Simulation summary

- O-vacancy defect with 2 added H near the interface of amorphous SiO2 on amorphous InGaZnO4, model 2, at a depth of 1.3 Å in amorphous InGaZnO4 from interface 2: r²SCAN (remark: one site in one model; not checked against measurements) EB (positive = exothermic binding) from 2 atomic H, same charge 0 on both sides of the reaction 4.54 eV